Simulation summary

[LDA] WCrP2Cl2 (space group P-6m2), at 0.5 GPa: density of states within about 0.2 eV of the Fermi level = 0.817 states/eV per atom